r2SCAN run on Ga5In3N8 in Cm, no. 8, neutral N vacancy defect (Vac_N) (site 4 of 6), relative to the pure elements, supercell of 32 atoms finished: formation energy = 2.7 eV